Calculated properties

## GaAl₄As₄Sb (F222), aluminum-site indium (In_{Al}) (next to 2 As and 2 Sb), on 1 of 12 sublattice sites
TASK results
calculated max. energy gap near EF: 1.725 eV
calculated HOMO-LUMO energy gap ΔEHL: 1.725 eV

## La8Zn (I4/mmm), (110) surface, 22.6 Å film
vdW-DF results
N(E) within ~0.2 eV of EF: 1.389 states/eV per atom

## ScFeGe (100) (I4/mmm), d_slab = 7.8 Å
DFT (PBEsol) results
work function: 4.07 eV

## Ba₇LaBi₂Se₄ (Pm), near pair
WC results
N(E) within ~0.4 eV of EF: 0.688 states/eV per atom